c-CeO<sub>2</sub>(100) (fluorite, Fm-3m, free-standing slab, 6 cation layers), 1 H<sub>2</sub>O(ads) per side per cell, cell area 29 Å²; r2SCAN+rVV10 (remark: not checked against measurements); σ<sub>surf</sub> along the 5.43 Å cell vector (tension-positive convention) -0.21 N/m; surface stress component perpendicular to the 5.43 Å axis (positive in tension) -0.22 N/m; absolute shear surface stress along the 5.43 Å lattice vector 0.71 N/m